With OFR2, we obtain for hexagonal Rb₂NaAs (space group P6₃/mmc, #194) (remark: doubtful: the gap is so narrow that the bands may be inverted) a CBM effective mass of 0.11 m₀.
Calculations on cubic Ba₃AlO (space group Pm3̄m, #221) with r2SCAN meta-GGA yield a unit-cell parameter a of 5.471 Å, a D_calc of 4.614 g cm⁻³, an average nearest-neighbor distance ⟨dNN⟩ of 2.962 Å and an average distance from Ba to its 2 nearest neighbors of 2.735 Å.
Calculations on a neutral Cr-on-Ti antisite in TiCr2Mn (space group F-43m) (32-atom cell) with r2SCAN meta-GGA yield a density of electronic states g(E) within roughly 0.4 eV on either side of the Fermi level of 0.657 states/eV per atom.
Calculations on a neutral copper monovacancy in hexagonal ZrCuSn (space group P6₃mc, #186) (supercell size: 36 atoms, reference: pure elements) with r2SCAN meta-GGA yield an E_form of 0.4 eV.
With r2SCAN meta-GGA, we obtain for the neutral hydrogen self-interstitial in cubic K₃TeH (space group Pm3̄m, #221) (supercell size: 40 atoms, reference: pure elements) (remark: doubtful) an E_form of 1.8 eV.
With GGA-PBEsol, we obtain for orthorhombic Nb₂SbO₇F (space group Cmmm, #65) an E_f of -2.4 eV per atom.
Calculations on hexagonal LaTaSi₃ (space group P6₃/mmc, #194) with PET-OMAD-S (machine-learned potential) (remark: without LO-TO splitting) yield a highest-frequency Γ mode without LO–TO splitting of 498 1/cm.
With BLYP, we obtain for cubic TaRu₃B (space group Pm3̄m, #221) a density of electronic states g(E) within roughly 0.4 eV on either side of the Fermi level of 0.326 states/eV per atom.
Calculations on orthorhombic NaCdAs (space group Pnma, #62) with MVS yield a calculated bandgap energy of 1.0 eV.
With DFT-LDA, we obtain for cubic Ag₃ZnIn₈(111) surface (space group Pm3̄m, #221) (7.5 Å thick) (remark: doubtful) a density of electronic states g(E) within roughly 0.2 eV on either side of the Fermi level of 0.372 states/eV per atom.
With HSE06 hybrid DFT, we obtain for ruthenium incorporated on the titanium sublattice (site 1 of 2) in orthorhombic BaTiO₃ (barium titanate) (space group C222₁, #20) (site fraction 1/6) (remark: doubtful: the cell isn't fully relaxed) a calculated largest eigenvalue gap in the neighborhood of the Fermi level of 1.098 eV, a calculated HOMO-LUMO gap of 1.098 eV, a total spin moment per cell of 2 μ_B and a largest local spin magnetic moment μ_spin of 1.314 μ_B. Measurements on undoped BaTiO3 (tetragonal, P4mm) find a band gap of 3.3 eV.
With MACE-MPA-0 (machine-learned potential), we obtain for Ge substituting for Sn in Mo3SnS6Se2 (space group P3m1) (1 in 4) (remark: doubtful: it includes the strain energy of another functional's geometry) a substitution energy of 0.1 eV.
With HSE06 hybrid DFT, we obtain for the (100) surface of LaPtGa2Al (space group Imm2) (8.5 Å film) a calculated bandgap energy of 0.0 eV.
With GGA-PBEsol, we obtain for tetragonal CaMnRhP₂ (space group I4̄m2, #119) (remark: without LO-TO splitting) a highest-frequency Γ mode without LO–TO splitting of 395 1/cm.
Calculations on a neutral molybdenum monovacancy (next to 4 Mo and 4 Nb) in orthorhombic Nb₇Mo₅ (space group Cmmm, #65) (24-atom supercell, Mo-rich conditions) with r2SCAN meta-GGA yield an E_form of 3.7 eV.
With LAK, we obtain for the neutral oxygen self-interstitial in rhombohedral ScCu₂InO₄ (space group R3̄m, #166) (32-atom supercell) a largest local spin magnetic moment μ_spin of 0.458 μ_B.
With r2SCAN meta-GGA, we obtain for the (10-11) surface of SrBi2O6 (space group P63/mcm) (8.8 Å film) (remark: doubtful: it includes the strain energy of another functional's geometry) a surface formation energy of 1.1 J m⁻².
With N12, we obtain for Al substituting for Zn (site 1 of 2) in MgZnSe2 (space group Cm) (under +0.8% of biaxial strain in the (10-10) plane ({211} on the underlying cubic axes), 1 in 8) (remark: doubtful) a total spin moment per cell of 0.000 μ_B and a largest local spin magnetic moment μ_spin of 0.000 μ_B.
With DFT-LDA, we obtain for rhombohedral Mg₄YCu₂(101̄1) surface (space group R3̄m, #166) (8.1 Å thick) a vacuum work function of 3.7 eV.
With GGA-PBEsol, we obtain for trigonal CsYSnCl₆ (space group P312, #149) (remark: without LO-TO splitting) a highest-frequency Γ mode without LO–TO splitting of 252 1/cm.
Calculations on Cd substituting for In in Mg4Ag3In (space group P4/mmm) (1 in 4) with GGA-PBEsol (remark: doubtful) yield a density of electronic states g(E) within roughly 0.4 eV on either side of the Fermi level of 0.260 states/eV per atom.
With HISS, we obtain for the neutral cadmium self-interstitial in tetragonal CdSnS₂ (space group P4/mmm, #123) (32-atom supercell) a density of electronic states g(E) within roughly 0.4 eV on either side of the Fermi level of 0.169 states/eV per atom.
Calculations on Pb10TeSSe8 (space group P-1) with GFN1-xTB (tight binding) yield a polycrystalline shear wave velocity of 2.192 km s⁻¹ and an elastic Debye temperature θD of 245.8 K.
With DFT-LDA, we obtain for tetragonal RuCuAl₄(101) surface (space group P4/mmm, #123) (6.7 Å thick) (remark: doubtful: the k-mesh, or the interpolation on it, may be too coarse) a density of electronic states g(E) within roughly 0.2 eV on either side of the Fermi level of 0.505 states/eV per atom.
Calculations on a neutral rhodium monovacancy in cubic ZrRhZnIn (space group F4̄3m, #216) (supercell size: 32 atoms, reference: pure elements) with r2SCAN+SOC yield an E_form of 2.1 eV.
Calculations on tetragonal Ti₅Sb₃(101) surface (space group I4/mcm, #140) (12.0 Å thick) with DFT-LDA yield a density of electronic states g(E) within roughly 0.2 eV on either side of the Fermi level of 1.097 states/eV per atom.
With HSE06 hybrid DFT, we obtain for tetragonal Y₅CuGa₄(101) surface (space group P4/mmm, #123) (10.2 Å thick) a vacuum work function of 3.7 eV.
With r2SCAN meta-GGA, we obtain for triclinic RbBi₂Br₇ (space group P1̄, #2) (remark: doubtful: it includes the strain energy of another functional's geometry) an E_f of -1.2 eV per atom.
Calculations on orthorhombic CsRbTlSb(010) surface (space group Imm2, #44) (6.2 Å thick) with HSEsol yield an ionization potential (IP) of 1.6 eV.
Calculations on Al substituting for Ti in anti-CdI2-type Ti2O (space group P-3m1) (1 in 18) with HSE06 hybrid DFT yield a substitution energy of 0.8 eV.
Calculations on orthorhombic NbNiGe(100) surface (space group Pnma, #62) (12.5 Å thick) with DFT-LDA (remark: doubtful: it includes the strain energy of another functional's geometry) yield a surface formation energy of 3.1 J m⁻².
Calculations on AuCu3-type YbTl₃ with HSEsol yield a density of electronic states g(E) within roughly 0.2 eV on either side of the Fermi level of 0.446 states/eV per atom and a mean carrier speed at the Fermi energy of 11.19 10⁵ m/s.